Calculated properties

| formula | space group | functional | result |
|---|---|---|---|
| Pb2Se3Sr | Immm | r2SCAN+rVV10 | nearest neighbours (Pb–Se) 3.09 Å; nearest neighbours (Sr–Se) 3.09 Å |
| H2NpRuSb | Cmcm | r²SCAN | nearest neighbours (Ru–H) 1.74 Å; nearest neighbours (Np–H) 2.43 Å; nearest neighbours (Ru–Sb) 2.73 Å |
| CaIrNiP2 | I-4m2 | r²SCAN | nearest neighbours (P–P) 2.30 Å; nearest neighbours (Ir–P) 2.34 Å; nearest neighbours (Ni–P) 2.34 Å; nearest neighbours (Ca–P) 3.03 Å |
| CaPb4Te5 | I4/mmm | r2SCAN+rVV10 | nearest neighbours (Ca–Te) 3.19 Å; nearest neighbours (Pb–Te) 3.23 Å |
| Ba6CuIn2N | C2/m | r²SCAN | nearest neighbours (Ba–N) 2.73 Å; nearest neighbours (Ba–Cu) 3.17 Å; nearest neighbours (Ba–In) 3.56 Å |
| LaSi2 | P6/mmm | r²SCAN | nearest neighbours (Si–Si) 2.38 Å; nearest neighbours (La–Si) 3.25 Å |
| Fe2I8Pt | C2/m | r2SCAN+U+rVV10 | nearest neighbours (Fe–I) 2.49 Å; nearest neighbours (Pt–I) 2.63 Å |
| Ga16Ir7Sc6 | Fm-3m | r²SCAN | nearest neighbours (Ir–Ga) 2.54 Å; nearest neighbours (Sc–Ga) 2.81 Å |